First-principles data

Li2NiF4 (P4122) was studied in r²SCAN+U, where its calculated VBM–CBM gap equals 5.30 eV.

Within HSE, Hg3Bi4Sb2 (P-3m1) is found to have a calculated VBM–CBM gap of 0.00 eV.

double perovskite Sr2GdRuO6 was studied in HSE, where its calculated VBM–CBM gap equals 2.40 eV.

tetragonal MgAl2SiN4 (#121) was studied in HSE, where its calculated VBM–CBM gap equals 4.48 eV.

Within HSE, trigonal CdPtTeO6 (#163) is found to have a calculated VBM–CBM gap of 3.30 eV.

Within G0W0 with spin-orbit coupling, MgAl2SnN4 (I-42m) is found to have a calculated VBM–CBM gap of 3.83 eV.

trigonal MgMn2I6 (#162) was studied in r²SCAN+U+rVV10, where its calculated VBM–CBM gap equals 3.25 eV.

Within HSE, alpha-Al2O3 (#167) is found to have a calculated VBM–CBM gap of 8.16 eV. When it is measured, the band gap is 8.8 eV (α (sapphire)).

K2WO4 (C2/m) was studied in HSE, where its calculated VBM–CBM gap equals 6.20 eV.

double perovskite Ba2YSbO6 (Fm-3m) was studied in DD-r²SCANH with spin-orbit coupling, where its calculated VBM–CBM gap equals 7.01 eV.

orthorhombic ZnAlON (#31) was studied in r²SCAN, where its calculated VBM–CBM gap equals 2.71 eV.

Within r²SCAN, Cd2Zn (P42/mnm) (no spin) is found to have a calculated VBM–CBM gap of 0.00 eV.

orthorhombic Na2MgCl4 (#55) was studied in HSE, where its calculated VBM–CBM gap equals 6.40 eV.

rhombohedral AlSiTe (#166) was studied in r²SCAN+rVV10, where its calculated VBM–CBM gap equals 1.14 eV.

Within r²SCAN, Sr3Al2O6 (C2/c) is found to have a calculated VBM–CBM gap of 3.63 eV. As measured, Sr3Al2O6 (Pa-3) has a band gap of 6.3 eV.

tetragonal Cr5B3 (#140) was studied in GGA-PBEsol, where its calculated VBM–CBM gap equals 0.00 eV. In experiments on it, the band gap is 0 eV (metallic, no gap).